First-principles data

| compound | case | theory | remark | minimum principal static relative permittivity | intermediate principal static dielectric constant | largest principal static dielectric constant |
|---|---|---|---|---|---|---|
| anatase TiO2 with 1 Hf for Ti in 8 formula units | (001) film at +2% biaxial strain, space group P2, the ideal anatase cell's axes a ≤ b, single domain at 0 K and fixed strain | r²SCAN+rVV10 with PBEsol's Born charges and ε∞ | this method missed its lab check; the cell is polar, so this may be a frozen ferroelectric's response | 27.7 | 80.3 | 94.4 |
| perovskite-phase CaTiO3 | (001) film clamped to the lattice of SrMoO3, space group Pmn21, pseudocubic axes a ≤ b, single domain at 0 K and fixed strain | r²SCAN+rVV10 with PBEsol's Born charges and ε∞ | this method missed its lab check; the cell is polar, so this may be a frozen ferroelectric's response; r2SCAN+rVV10 overestimates undoped CaTiO3's permittivity | 29.0 | 39.9 | 44.6 |
| perovskite-phase SrTiO3 with La occupying 1 of the Sr sites and Al occupying 1 of the Ti sites in 4 formula units | (001) film, +3% biaxial misfit strain, most stable of the configurations tested, P1 phase, pseudocubic frame with a ≤ b, mechanically clamped single domain at 0 K | GGA-PBEsol | the same calculation in r2SCAN+rVV10 missed its lab check; for one orientation of the dopants; the cell is polar, so this may be a frozen ferroelectric's response; omits the quantum motion that keeps real SrTiO3 non-polar | 45.7 | 73.5 | 89.5 |
| perovskite-phase LaScO3 | (111) layer, -2% equibiaxial strain, P21/c monodomain, pc axes a ≤ b ≤ c, constant-strain conditions at 0 K | DFT-LDA | not checked against measurements | 25.9 | 28.1 | 28.1 |